DFT results

Formula, Symmetry, Functional, Result
monoclinic HfCeO4, P2/c, DFT-HSE06, ΔEf -3.50 eV atom⁻¹
tetragonal AlFe2Ge2, P-4c2, DFT-r2SCAN, ΔEf 0.10 eV atom⁻¹
orthorhombic InSi2P, Pmm2, DFT-r2SCAN, high-frequency dielectric constant ε∞ 11.08
tetragonal Au4Pd2Sc3(001), I4/mmm, DFT-r2SCAN, surface energy 1.39 J/m²
δ-TaN, -, "r2SCAN, intrinsic part, bands filled at 300 K", "unconventional spin Hall conductivity (r²SCAN, spin polarisation along the spin flow) 0 ħ/e S/cm; r2SCAN SHC -272 ħ/e S/cm"
cubic Bi5Se8, F-43m, r2SCAN+rVV10, theoretical density 6.48 g cm⁻³; decomposition energy (negative if stable) 113 meV atom⁻¹; atomisation energy per atom 2.93 eV atom⁻¹; N(EF) 0.38 per eV per atom
Sc4SbI5, C2/m, DFT-PBEsol, net magnetic moment μ 0.00 μ_B/atom
orthorhombic GaMnY, Imma, DFT-r2SCAN, ΔEf -0.45 eV atom⁻¹